DFT results

HSE06 on r2SCAN geometries run on amorphous Ga2O3, Ga atom (bonded to 4 O; 3.93 Å from the defect) at an O vacancy (charge 0; the missing O was bonded to 3 Ga; nearest metals Ga at 1.4 Å, Ga at 1.6 Å, Ga at 2.3 Å, Ga at 3.1 Å and Ga at 3.6 Å) (remark: such values missed their lab check; a learned potential made the glass; the sign means little, as η is near 1) finished: quadrupole coupling C_Q of ⁷¹Ga = -26.3 MHz
r²SCAN run on amorphous gallium-zinc oxide (1:5 Ga:Zn), Ga atom (bonded to 4 O; 2.95 Å from the defect) at interstitial H (charge -1; as H on metal; nearest metals Zn at 1.6 Å, Zn at 1.7 Å, Zn at 2.5 Å, Zn at 3.0 Å and Ga at 3.0 Å) (remark: such values missed their lab check; a learned potential made the glass; usually not the lowest form at this charge; includes a lasting rearrangement of the glass) finished: quadrupole coupling C_Q of ⁷¹Ga = 10.0 MHz, field-gradient asymmetry η = 0.66
LAK on r2SCAN geometries run on amorphous gallium-zinc oxide (1:1 Ga:Zn), Ga atom (with a share of the trapped electrons; neighbours O at 1.86, 1.87 and 1.89 Å; H at 1.53 Å; nearest metal Zn at 2.90 Å; 1.53 Å from the defect) at an O vacancy with one H 3.9 Å away (charge -1; as H on metal; the missing O was bonded to 3 Ga; the metals nearest to the vacant site are Ga at 1.3 Å, Ga at 1.5 Å, Zn at 1.8 Å, Zn at 3.2 Å and Zn at 3.3 Å) (remark: such values missed their lab check; a learned potential made the glass; metals trap two of the electrons) finished: quadrupole coupling C_Q of ⁷¹Ga = -27.1 MHz, field-gradient asymmetry η = 0.37
r2SCAN with semicore states run on In-Ga-Zn oxide (amorphous, 3:1:1 metal atomic ratio), Ga atom (bonded to 5 O at 1.87 to 2.00 Å), pristine structure from quench run 6 (remark: such values missed their lab check; a learned potential made the glass) finished: quadrupole coupling C_Q of ⁷¹Ga = 6.6 MHz
LAK on r2SCAN geometries run on amorphous InGaZnO4 quenched at 3 K/ps, Ga atom (bonded to 5 O at 1.85 to 2.03 Å) (the lower in coupling of 2 such), pristine structure from quench run 6 (remark: such values missed their lab check; a learned potential made the glass) finished: quadrupole coupling C_Q of ⁷¹Ga = -17.3 MHz
HSE06 on r2SCAN geometries run on amorphous gallium-zinc oxide (2:1 Ga:Zn), Ga atom (with a share of the trapped electrons; neighbours O at 1.87, 1.89 and 1.91 Å; nearest metal Ga at 2.42 Å; 1.74 Å from the defect) at an O vacancy holding one H (charge -1; as H on metal; the missing O was bonded to 3 Ga; nearest metals Ga at 1.5 Å, Ga at 1.7 Å, Ga at 2.1 Å, Zn at 3.6 Å and Ga at 3.6 Å) (remark: such values missed their lab check; a learned potential made the glass; metals trap two of the electrons) finished: quadrupole coupling C_Q of ⁷¹Ga = -19.2 MHz, field-gradient asymmetry η = 0.42
LAK on r2SCAN geometries run on amorphous indium-gallium oxide (1:2 In:Ga), Ga atom (bonded to 4 O; 3.88 Å from the defect) (the higher in coupling of 2 such) at an O vacancy holding two H (charge +2; as one H on metal and a hydroxyl; the missing O was bonded to 3 Ga; nearest metals Ga at 2.0 Å, Ga at 2.1 Å, Ga at 2.3 Å, Ga at 2.8 Å and Ga at 3.1 Å) (remark: such values missed their lab check; a learned potential made the glass) finished: quadrupole coupling C_Q of ⁷¹Ga = 11.1 MHz
r²SCAN run on amorphous indium-gallium oxide (1:5 In:Ga), Ga atom (with a share of the trapped electrons; neighbours O at 1.89, 2.05 and 2.08 Å; H at 2.08 Å; nearest metal Ga at 2.77 Å; 1.44 Å from the defect) at an O vacancy holding one H (charge -1; as H on metal; the missing O was bonded to 4 Ga; nearest metals Ga at 1.4 Å, Ga at 1.8 Å, Ga at 2.3 Å, Ga at 2.5 Å and Ga at 3.3 Å) (remark: such values missed their lab check; a learned potential made the glass; it may ionize in a larger cell; metals trap two of the electrons, and in HSE06 such forms are almost never as stable as charge +1) finished: quadrupole coupling C_Q of ⁷¹Ga = -27.9 MHz, field-gradient asymmetry η = 0.78
HSE06 on r2SCAN geometries run on amorphous gallium-zinc oxide (5:1 Ga:Zn), Ga atom (bonded to 4 O; 3.96 Å from the defect) at an O vacancy holding one H (charge +1; as H on metal; the missing O was bonded to 3 Ga; nearest metals Ga at 1.8 Å, Ga at 2.3 Å, Ga at 3.1 Å, Zn at 3.1 Å and Ga at 3.5 Å) (remark: such values missed their lab check; a learned potential made the glass; the sign means little, as η is near 1) finished: quadrupole coupling C_Q of ⁷¹Ga = -20.1 MHz
r2SCAN with semicore states run on amorphous gallium-zinc oxide (1:2 Ga:Zn), Ga atom (bonded to 4 O at 1.77 to 1.91 Å), pristine structure from quench run 5 (remark: such values missed their lab check; a learned potential made the glass) finished: quadrupole coupling C_Q of ⁷¹Ga = -23.3 MHz
LAK on r2SCAN geometries run on amorphous In-Ga-Zn oxide (In:Ga:Zn = 1:4:1), Ga atom (bonded to 5 O at 1.88 to 2.02 Å), defect-free, quenched sample 7 (remark: such values missed their lab check; a learned potential made the glass; the sign means little, as η is near 1) finished: quadrupole coupling C_Q of ⁷¹Ga = 7.9 MHz
r²SCAN run on amorphous indium-gallium oxide (1:1 In:Ga), Ga atom (bonded to 4 O; to 5 O without the defect; 2.36 Å from the defect) at an O vacancy with one H 3.0 Å away (charge +1; as H on metal; the missing O was bonded to 2 In and 2 Ga; the metals nearest to the vacant site are In at 2.2 Å, Ga at 2.4 Å, Ga at 2.4 Å, In at 2.8 Å and Ga at 3.4 Å) (remark: such values missed their lab check; a learned potential made the glass) finished: quadrupole coupling C_Q of ⁷¹Ga = -17.6 MHz, field-gradient asymmetry η = 0.85
r2SCAN with semicore states run on In-Ga-Zn oxide (amorphous, 2:1:3 metal atomic ratio), Ga atom (bonded to 4 O at 1.83 to 1.94 Å), pristine structure from quench run 5 (remark: such values missed their lab check; a learned potential made the glass) finished: quadrupole coupling C_Q of ⁷¹Ga = 18.4 MHz
HSE06 on r2SCAN geometries run on In-Ga-Zn oxide (amorphous, 2:3:1 metal atomic ratio), Ga atom (bonded to 5 O; 3.83 Å from the defect) at an O vacancy with one H 2.5 Å away (charge -1; as H on metal; the missing O was bonded to 2 Ga and 1 Zn; the metals nearest to the vacant site are Ga at 1.4 Å, Zn at 1.6 Å, Ga at 2.9 Å, Ga at 3.4 Å and Zn at 3.4 Å) (remark: such values missed their lab check; a learned potential made the glass; metals trap two of the electrons, and in HSE06 such forms are almost never as stable as charge +1) finished: quadrupole coupling C_Q of ⁷¹Ga = -12.5 MHz
r²SCAN run on amorphous In-Ga oxide (In:Ga = 2:1), Ga atom (bonded to 4 O; 3.25 Å from the defect) at an O vacancy holding two H (charge +2; as one H on metal and a hydroxyl; the missing O was bonded to 2 In and 2 Ga; nearest metals Ga at 1.8 Å, Ga at 1.9 Å, In at 2.7 Å, In at 3.2 Å and Ga at 3.5 Å) (remark: such values missed their lab check; a learned potential made the glass; includes a lasting rearrangement of the glass) finished: quadrupole coupling C_Q of ⁷¹Ga = 18.6 MHz, field-gradient asymmetry η = 0.39
r²SCAN run on In-Ga-Zn oxide (amorphous, 2:1:1 metal atomic ratio), Ga atom (bonded to 5 O; 2.57 Å from the defect) at interstitial H (charge +1; as a hydroxyl; nearest metals Ga at 2.4 Å, Ga at 2.6 Å, Ga at 2.8 Å, In at 3.1 Å and Zn at 3.1 Å) (remark: such values missed their lab check; a learned potential made the glass) finished: quadrupole coupling C_Q of ⁷¹Ga = 8.9 MHz, field-gradient asymmetry η = 0.16
r²SCAN run on In-Ga-Zn oxide (amorphous, 1:3:2 metal atomic ratio), Ga atom (bonded to 4 O; 3.91 Å from the defect) at an O vacancy (charge 0; the missing O was bonded to 2 Ga and 2 Zn; nearest metals Zn at 1.5 Å, Ga at 1.5 Å, Zn at 2.3 Å, Ga at 2.3 Å and Ga at 3.5 Å) (remark: such values missed their lab check; a learned potential made the glass) finished: quadrupole coupling C_Q of ⁷¹Ga = -3.0 MHz, field-gradient asymmetry η = 0.68
r²SCAN run on In-Ga-Zn oxide (amorphous, 4:2:3 metal atomic ratio), Ga atom (bonded to 4 O; 2.54 Å from the defect) at an O vacancy (charge +2; the missing O was bonded to 2 In, 1 Ga and 1 Zn; nearest metals In at 2.1 Å, Zn at 2.3 Å, Ga at 2.5 Å, In at 2.7 Å and In at 3.4 Å) (remark: such values missed their lab check; a learned potential made the glass) finished: quadrupole coupling C_Q of ⁷¹Ga = -28.0 MHz, field-gradient asymmetry η = 0.59
HSE06 on r2SCAN geometries run on In-Ga-Zn oxide (amorphous, 1:3:6 metal atomic ratio), Ga atom (bonded to 4 O; 3.30 Å from the defect) at an O vacancy holding one H (charge -1; as H on metal; the missing O was bonded to 2 Ga and 1 Zn; nearest metals Ga at 1.7 Å, Zn at 1.9 Å, Ga at 2.5 Å, Zn at 3.2 Å and Ga at 3.3 Å) (remark: such values missed their lab check; a learned potential made the glass; it may ionize in a larger cell; metals trap two of the electrons, and in HSE06 such forms are almost never as stable as charge +1) finished: quadrupole coupling C_Q of ⁷¹Ga = 10.7 MHz
LAK on r2SCAN geometries run on In-Ga-Zn oxide (amorphous, 3:2:1 metal atomic ratio), Ga atom (bonded to 4 O; 3.72 Å from the defect) at interstitial H (charge +1; as a hydroxyl; nearest metals Zn at 2.4 Å, In at 2.5 Å, Zn at 2.5 Å, Ga at 2.6 Å and Zn at 2.7 Å) (remark: such values missed their lab check; a learned potential made the glass) finished: quadrupole coupling C_Q of ⁷¹Ga = -18.9 MHz